{"formula": "the coincidence interface of Al-terminated θ-CuAl2(001) with N-terminated WC-type TaN(0001)", "case": "matched at 3:15 surface cells, rotated by 15°, TaN strained by 0.1% and -3.7%", "xc": "r²SCAN", "remark": "an idealized interface; the partner is strained, as a thick film wouldn't be; a lower structure may exist", "minimum Al-N separation across the interface [Å]": 1.87, "minimum Al-Ta separation across the interface [Å]": 2.94, "minimum Cu-N separation across the interface [Å]": 3.08}
{"formula": "coincidence interface of Al-terminated θ-CuAl2(001) with TiN(001)", "case": "matched at 1:4 surface cells, rotated by 0°, TiN strained by 0.3% and 0.3%", "xc": "r²SCAN", "remark": "an idealized interface", "minimum Al-N separation across the interface [Å]": 1.96, "minimum Al-Ti separation across the interface [Å]": 2.92, "minimum Cu-N separation across the interface [Å]": 3.82, "minimum Cu-Ti separation across the interface [Å]": 3.28}